* Na2Cu2(P2O7)F2 (C2/c): r2SCAN shifted to the HSE06 gap refractive index at 589 nm (at 24° from a) 1.61, refractive index at 589 nm (along b) 1.62, refractive index at 589 nm (at 33° from c) 1.64